DFT results

With GGA-PBEsol, we obtain for an oxygen dopant on a nitrogen site in W$_3$Ni$_2$N (P4$_1$32) (sublattice concentration 1/4) a mean density of states in a window of roughly ±0.4 eV centred on E$_F$ of 0.527 states/eV per atom.
Calculations on a neutral tin monovacancy (9-fold site) in LaRhSn$_3$ (I4mm) (25-atom supercell) with optB88-vdW yield a mean density of states in a window of roughly ±0.4 eV centred on E$_F$ of 0.400 states/eV per atom.
With optPBE-vdW, we obtain for Sn substituting for Sb (6-fold site) in CaV3Sb4 (Fmmm) (1 in 16) a mean density of states in a window of roughly ±0.4 eV centred on E$_F$ of 0.774 states/eV per atom.
Calculations on Ta4TiC5 (R-3m) with MVS yield a mean density of states in a window of roughly ±0.4 eV centred on E$_F$ of 0.286 states/eV per atom.